Formula & Case & Functional & Remark & Result \\
\hline
180-degree domain wall lying in (010) in ferroelectric Pca21 ZrO$_{2}$ & with the tetragonal pattern reversed and the polar layers in register, which is locally Pbca, strained across the polar axis by -1.5% along a and 0% along b & LDA on r2SCAN+rVV10 geometries & not checked against measurements & wall energy -31.7 mJ/m²; barrier for the whole wall to move one step (with oxygen staying in its cation tetrahedron) 374.0 mJ/m² \\
180-degree domain wall lying in (010) in ferroelectric Pca21 HfO$_{2}$ & same tetragonal pattern in both domains, half-unit-cell polar-layer offset, 0% strain along a and +3% along b, both perpendicular to the polarization & GGA-PBEsol & not checked against measurements & wall energy 320 mJ/m²; barrier for the whole wall to move one step (with oxygen staying in its cation tetrahedron) 47.6 mJ/m²; change in polarization across the wall (with oxygen staying in its cation tetrahedron) 100.6 μC/cm² \\
180-degree domain wall lying in (010) in ferroelectric Pca21 Hf$_{0.5}$Zr$_{0.5}$O$_{2}$ & with the tetragonal pattern kept and the polar layers in register, cations ordered in planes that alternate along c & HSE06 on r2SCAN+rVV10 geometries & not checked against measurements & wall energy 321.6 mJ/m²; barrier for the whole wall to move one step (with oxygen staying in its cation tetrahedron) 43.3 mJ/m² \\